DFT results

Task: estimate the B2GP-PLYP-D3(BJ)//ωB97X-D3(BJ) result for gaseous Ir(SiH3) (name: (silyl)iridium) (remark: not checked against measurements; spin-contaminated).
Answer: vertical electron affinity 1.72 eV

Task: estimate the CCSD(T)//ωB97X-D3(BJ) result for gaseous HfCl2I (name: dichloroiodohafnium) (remark: not checked against measurements; probably a little low, as the bonds to iodine come out too short).
Answer: vertical electron affinity 1.39 eV and VDE (anion) 1.53 eV

Task: estimate the ωB97M-V//ωB97X-D3(BJ) result for gaseous CClBr2I (name: dibromochloroiodomethane) (remark: not checked against measurements).
Answer: vertical electron affinity 0.79 eV, EA_ad 1.78 eV and VDE (anion) 2.84 eV

Task: estimate the B2GP-PLYP-D3(BJ)//ωB97X-D3(BJ) result for gaseous CClBr (name: bromochloromethylene) (remark: not checked against measurements).
Answer: vertical electron affinity 1.41 eV, EA_ad 1.80 eV and VDE (anion) 2.13 eV

Task: estimate the ωB97M-V//ωB97X-D3(BJ) result for gaseous PdF3 (name: palladium trifluoride) (remark: not checked against measurements).
Answer: vertical electron affinity 4.35 eV, EA_ad 4.78 eV and VDE (anion) 5.10 eV

Q: What does PBE0-D3(BJ)//ωB97X-D3(BJ) give for gaseous MoOClI (name: chloroiodooxomolybdenum) (remark: not checked against measurements; probably a little low, as the bonds to iodine come out too short)?
A: The vertical electron affinity is 1.98 eV and the VDE (anion) is 2.13 eV.

Q: What does ωB97M-V//ωB97X-D3(BJ) give for gaseous TiCl(NH3) (name: amminechlorotitanium) (remark: not checked against measurements; a ground state's spin is unsure; spin-contaminated)?
A: The vertical electron affinity is 0.62 eV and the EA_ad is 0.69 eV.

Q: What does B2GP-PLYP-D3(BJ)//ωB97X-D3(BJ) give for gaseous TeI3 (name: tellurium triiodide) (remark: not checked against measurements; probably a little low, as the bonds to iodine come out too short)?
A: The vertical electron affinity is 2.86 eV and the VDE (anion) is 3.76 eV.

Task: estimate the ωB97M-V//ωB97X-D3(BJ) result for gaseous AlBr (name: aluminium monobromide) (remark: not checked against measurements).
Answer: vertical electron affinity 0.02 eV, EA_ad 0.14 eV and VDE (anion) 0.22 eV

Task: estimate the ωB97M-V//ωB97X-D3(BJ) result for gaseous RuF (name: ruthenium monofluoride) (remark: not checked against measurements; unsure, as CCSD(T) disagrees; includes a large, rough spin-orbit shift; not a one-electron transition, so may not be a spectrum's first strong band).
Answer: vertical electron affinity 1.07 eV and VDE (anion) 1.18 eV

Q: What does CCSD(T)//ωB97X-D3(BJ) give for gaseous MoSCl (name: chlorosulfidomolybdenum) (remark: not checked against measurements)?
A: The vertical electron affinity is 1.67 eV, the EA_ad is 1.92 eV and the VDE (anion) is 2.08 eV.

Q: What does B2GP-PLYP-D3(BJ)//ωB97X-D3(BJ) give for gaseous TaBr (name: tantalum monobromide) (remark: not checked against measurements; a ground state's spin is unsure; spin-contaminated; not a one-electron transition, so may not be a spectrum's first strong band)?
A: The vertical electron affinity is 1.16 eV.

Task: estimate the ωB97M-V//ωB97X-D3(BJ) result for gaseous TaH (name: tantalum monohydride) (remark: not checked against measurements; a ground state's spin is unsure).
Answer: vertical electron affinity 0.63 eV and EA_ad 0.70 eV

Task: estimate the B2GP-PLYP-D3(BJ)//ωB97X-D3(BJ) result for gaseous Hhfac (name: hexafluoroacetylacetone (enol)) (remark: not checked against measurements).
Answer: vertical electron affinity 1.00 eV and VDE (anion) 1.94 eV

Task: estimate the ωB97M-V//ωB97X-D3(BJ) result for gaseous CuFCl (name: chlorofluorocopper) (remark: not checked against measurements).
Answer: vertical electron affinity 3.76 eV, EA_ad 3.82 eV and VDE (anion) 3.96 eV

Task: estimate the r²SCAN-D4//ωB97X-D3(BJ) result for gaseous Mn(CO)5 (name: pentacarbonylmanganese) (remark: not checked against measurements; the double hybrid and the other functionals disagree).
Answer: vertical electron affinity 2.14 eV, EA_ad 2.76 eV and VDE (anion) 3.29 eV

Q: What does B2GP-PLYP-D3(BJ)//ωB97X-D3(BJ) give for gaseous NiCp(OH) (name: (cyclopentadienyl)(hydroxo)nickel) (remark: not checked against measurements; the double hybrid and the other functionals disagree)?
A: The vertical electron affinity is 1.31 eV, the EA_ad is 1.70 eV and the VDE (anion) is 2.32 eV.

Q: What does B2GP-PLYP-D3(BJ)//ωB97X-D3(BJ) give for gaseous MnI2 (name: manganese diiodide) (remark: not checked against measurements; spin-contaminated; probably a little low, as the bonds to iodine come out too short)?
A: The vertical electron affinity is 1.42 eV and the VDE (anion) is 1.43 eV.

Q: What does r²SCAN-D4//ωB97X-D3(BJ) give for gaseous TeHI (name: hydridoiodotellurium) (remark: not checked against measurements; probably a little low, as the bonds to iodine come out too short)?
A: The vertical electron affinity is 1.02 eV and the VDE (anion) is 2.59 eV.

Q: What does B2GP-PLYP-D3(BJ)//ωB97X-D3(BJ) give for gaseous MoMeF (name: fluoro(methyl)molybdenum) (remark: not checked against measurements; spin-contaminated)?
A: The vertical electron affinity is 0.56 eV.